DFT results

Task: estimate the DFT (PBEsol) result for monoclinic CaCoCl5 (space group C2/c, #15).
Answer: net spin moment 0.11 μB per atom

Q: What does DFT (PBEsol) give for orthorhombic LiLaVAs2 (space group Pmmm, #47) (+2.4% biaxial strain in the (100) plane)?
A: The net spin moment is 0.42 μB per atom.